Computed values

InGa2P3 (space group P2), neutral P-on-In antisite, 24-atom cell / r2SCAN meta-GGA / average outward relaxation of the first-neighbor shell around the defect -0.108 Å / maximum host-atom displacement Δr_max 0.220 Å
monoclinic Mg3S2Se (space group Cc), neutral Mg vacancy (site 3 of 3), 48 atoms per supercell / HSE06 hybrid DFT / average outward relaxation of the first-neighbor shell around the defect 0.085 Å / maximum host-atom displacement Δr_max 0.271 Å
cubic Laves phase Ir2Yb, neutral Yb vacancy, 24 atoms per supercell / r2SCAN meta-GGA / average outward relaxation of the first-neighbor shell around the defect -0.005 Å / maximum host-atom displacement Δr_max 0.251 Å
tetragonal CrMo2TaN2 (space group P4mm), neutral N vacancy (next to 4 Cr, 1 Mo and 1 Ta), 24 atoms per supercell / r2SCAN meta-GGA (remark: doubtful) / average outward relaxation of the first-neighbor shell around the defect -0.001 Å / maximum host-atom displacement Δr_max 0.144 Å
monoclinic Ga3In3Sc2N8 (space group Cm), neutral Ga vacancy (site 1 of 3), 32 atoms per supercell / r2SCAN meta-GGA (remark: doubtful: the cell, or its vacuum, may be too small for this result) / average outward relaxation of the first-neighbor shell around the defect 0.648 Å / maximum host-atom displacement Δr_max 1.127 Å
orthorhombic Si2CGe (space group Cmm2), neutral C vacancy (site 2 of 2), 32 atoms per supercell / r2SCAN meta-GGA / average outward relaxation of the first-neighbor shell around the defect 0.110 Å / maximum host-atom displacement Δr_max 0.604 Å
tetragonal Al4Cu3Mn (space group P4/mmm), neutral Al vacancy (14-fold site), 32 atoms per supercell / r2SCAN meta-GGA / average outward relaxation of the first-neighbor shell around the defect -0.069 Å / maximum host-atom displacement Δr_max 0.207 Å
tetragonal Al5CoSc (space group P4/mmm), neutral Al vacancy (12-fold site), 28 atoms per supercell / r2SCAN meta-GGA / average outward relaxation of the first-neighbor shell around the defect -0.002 Å / maximum host-atom displacement Δr_max 0.027 Å
orthorhombic Co4Ir2TaTi (space group Pmm2), neutral antisite Ta on the Ti sublattice, 32 atoms per supercell / r2SCAN meta-GGA / average outward relaxation of the first-neighbor shell around the defect 0.014 Å / maximum host-atom displacement Δr_max 0.025 Å
monoclinic Zn3Cd2Mg3O8 (space group Cm), neutral Mg vacancy (site 1 of 3), 32 atoms per supercell / r2SCAN meta-GGA / average outward relaxation of the first-neighbor shell around the defect 0.216 Å / maximum host-atom displacement Δr_max 0.231 Å
tetragonal ZnPdLa2As2O2 (space group P-4m2), neutral O vacancy (site 2 of 2), 32 atoms per supercell / r2SCAN meta-GGA / average outward relaxation of the first-neighbor shell around the defect 0.192 Å / maximum host-atom displacement Δr_max 0.205 Å
rhombohedral Ag3Rb2CsAs2 (space group R-3m), neutral Rb vacancy, 32 atoms per supercell / r2SCAN meta-GGA / average outward relaxation of the first-neighbor shell around the defect -0.075 Å / maximum host-atom displacement Δr_max 0.437 Å
SnGe3 (space group C2), neutral Ge vacancy (site 5 of 5), 36-atom cell / r2SCAN meta-GGA / average outward relaxation of the first-neighbor shell around the defect -0.417 Å / maximum host-atom displacement Δr_max 1.131 Å
Ba2FeTaO6 (space group Fm-3m), neutral Ta vacancy, 40-atom cell / r2SCAN meta-GGA (remark: not the ground state) / average outward relaxation of the first-neighbor shell around the defect 0.310 Å / maximum host-atom displacement Δr_max 0.310 Å
SrMg8Zn4 (space group C2/m), neutral Zn-on-Mg antisite (12-fold site), 26-atom cell / r2SCAN meta-GGA / average outward relaxation of the first-neighbor shell around the defect -0.056 Å / maximum host-atom displacement Δr_max 0.099 Å
tetragonal Al4InZn3La2 (space group P-4m2), neutral antisite In on the Zn sublattice (4-fold site), 30 atoms per supercell / r2SCAN meta-GGA / average outward relaxation of the first-neighbor shell around the defect 0.114 Å / maximum host-atom displacement Δr_max 0.120 Å
orthorhombic Pt2Ca2Ge (space group Fdd2), neutral antisite Ge on the Pt sublattice, 30 atoms per supercell / r2SCAN meta-GGA / average outward relaxation of the first-neighbor shell around the defect 0.018 Å / maximum host-atom displacement Δr_max 0.154 Å
La5Ir2Sb (space group Fmmm), neutral La vacancy (3-fold site), 32-atom cell / r2SCAN meta-GGA / average outward relaxation of the first-neighbor shell around the defect 0.174 Å / maximum host-atom displacement Δr_max 0.951 Å
orthorhombic Al4Ni2HfY (space group Amm2), neutral antisite Al on the Hf sublattice, 32 atoms per supercell / r2SCAN meta-GGA / average outward relaxation of the first-neighbor shell around the defect -0.014 Å / maximum host-atom displacement Δr_max 0.137 Å
rhombohedral FeRuMg2O6 (space group R3), neutral Mg vacancy (site 1 of 2), 40 atoms per supercell / r2SCAN meta-GGA (remark: doubtful) / average outward relaxation of the first-neighbor shell around the defect 0.102 Å / maximum host-atom displacement Δr_max 0.119 Å
Y3Zr2N4 (space group P-3m1), neutral N vacancy (site 2 of 2), 36-atom cell / r2SCAN meta-GGA / average outward relaxation of the first-neighbor shell around the defect 0.066 Å / maximum host-atom displacement Δr_max 0.078 Å
tetragonal Al5Ru6Ti (space group I4/mmm), neutral antisite Ti on the Al sublattice (site 1 of 3), 24 atoms per supercell / r2SCAN meta-GGA / average outward relaxation of the first-neighbor shell around the defect 0.007 Å / maximum host-atom displacement Δr_max 0.025 Å
rhombohedral In3TiMg2S8 (space group R-3m), neutral S vacancy (next to 3 In and 1 Mg), 28 atoms per supercell / r2SCAN meta-GGA / average outward relaxation of the first-neighbor shell around the defect -0.069 Å / maximum host-atom displacement Δr_max 1.032 Å
triclinic Zn6S5Se (space group P1), neutral Zn vacancy (site 3 of 6), 36 atoms per supercell / r2SCAN meta-GGA / average outward relaxation of the first-neighbor shell around the defect -0.018 Å / maximum host-atom displacement Δr_max 0.094 Å
cubic Cr3As (space group Pm-3n), neutral As vacancy, 32 atoms per supercell / DFT (PBEsol) / average outward relaxation of the first-neighbor shell around the defect -0.082 Å / maximum host-atom displacement Δr_max 0.082 Å
hexagonal Al3Cu3Ni2 (space group P-62m), neutral antisite Al on the Ni sublattice, 24 atoms per supercell / r2SCAN meta-GGA / average outward relaxation of the first-neighbor shell around the defect 0.035 Å / maximum host-atom displacement Δr_max 0.220 Å
orthorhombic SnGa3Ba2 (space group Pmm2), neutral antisite Sn on the Ga sublattice (next to 2 Ga and 1 Sn), 24 atoms per supercell / r2SCAN meta-GGA / average outward relaxation of the first-neighbor shell around the defect 0.154 Å / maximum host-atom displacement Δr_max 0.158 Å
orthorhombic Al2Ga2InN5 (space group Imm2), neutral antisite In on the Al sublattice, 30 atoms per supercell / HSE06 hybrid DFT / average outward relaxation of the first-neighbor shell around the defect 0.200 Å / maximum host-atom displacement Δr_max 0.211 Å
cubic NbPbO3 (space group Pm-3m), neutral Nb vacancy, 40 atoms per supercell / r2SCAN meta-GGA / average outward relaxation of the first-neighbor shell around the defect 0.090 Å / maximum host-atom displacement Δr_max 0.330 Å
monoclinic Rb2Si2Se5 (space group C2/c), neutral Se vacancy (site 6 of 6), 36 atoms per supercell / r2SCAN meta-GGA / average outward relaxation of the first-neighbor shell around the defect -0.387 Å / maximum host-atom displacement Δr_max 1.072 Å
orthorhombic AlFeSc (space group Amm2), neutral Fe vacancy (site 2 of 3), 36 atoms per supercell / r2SCAN meta-GGA / average outward relaxation of the first-neighbor shell around the defect 0.031 Å / maximum host-atom displacement Δr_max 0.077 Å
tetragonal AlGaTi (space group I4_1/amd), neutral antisite Ti on the Al sublattice, 24 atoms per supercell / r2SCAN meta-GGA / average outward relaxation of the first-neighbor shell around the defect -0.002 Å / maximum host-atom displacement Δr_max 0.041 Å